First-principles data

At the r²SCAN level, MoHf2 (C2/m) shows an average distance from the Hf site to its 14 nearest neighbors of 3.174 Å.

At the GGA-PBEsol level, WHf2 (C2/m) shows an average distance from the Hf site to its 14 nearest neighbors of 3.157 Å.

According to r²SCAN, ordered Hf0.5Zr0.5V5 (C2/m) has an average distance from the Hf site to its 14 nearest neighbors of 2.912 Å.